First-principles data

- rhombohedral CoPt2Cu intermetallic in No. 166, (10-10) slab, 7.8 Å thick film: EAM (force field) surface energy 2.60 J/m²
- triclinic GaB4As2P2Sb in No. 1: DFT-r2SCAN hole mass (harmonic mean over directions) 0.244 m_e, energy of mixing from GaB4P4Sb and GaB4As4Sb in the I-4 structure 2.811 meV/atom
- CaHI, sheet: DFT-HSE06 lattice constant a 4.013 Å, height between the outermost atoms 5.640 Å
- triclinic sodium lithium tungsten oxide Na2Li4W3O12 in No. 2: DFT-PBEsol electron effective mass 0.81 electron masses
- tetragonal Cs2SnBr4I2 in No. 139: DFT-PBEsol lowest optical phonon at the zone centre (negative if imaginary) 14.23 cm⁻¹
- B5P2AsSb2 in C2, (100) surface, 11.5 Å film: DFT-HSE06 (remark: doubtful: it includes the strain energy of another functional's geometry) surface energy 1.99 J/m²
- monoclinic strontium calcium cadmium phosphide SrCaCd2P3 in No. 8: DFT-r2SCAN volume 23.5 Å³ per atom
- tetragonal Sr2Zn4InAl3 intermetallic in No. 115, neutral vacancy on the Zn sublattice (V(Zn)) (site 2 of 3), 30-atom supercell, referenced to the pure elements: PET-MAD-S 1.6 (machine-learned potential) formation energy 1.17 eV
- cubic yttrium boride YB6 in No. 221, (110) slab, 11.5 Å thick film: DFT-HSE06 (remark: doubtful: it includes the strain energy of another functional's geometry) surface energy 2.94 J/m²
- rhombohedral Sc4Pt2AgCu intermetallic in No. 166, neutral vacancy on the Pt sublattice (V(Pt)), 32-atom supercell, referenced to the pure elements: r²SCAN+SOC (remark: doubtful: it includes the strain energy of another functional's geometry) formation energy 3.44 eV
- cubic CaMgYZn intermetallic in No. 216, Cu atom occupying a Zn lattice site (Cu(Zn)), 1 in every 8 substituted: r²SCAN+SOC density of states within about 0.4 eV of the Fermi level 0.666 states/eV per atom
- hexagonal YbAgBi intermetallic in No. 186, Pb atom occupying a Bi lattice site (Pb(Bi)), 1 in every 12 substituted: DFT-PBEsol (remark: doubtful: the average over energy may be far from the value at the Fermi level itself, and can even change the other way) density of states within about 0.4 eV of the Fermi level 4.298 states/eV per atom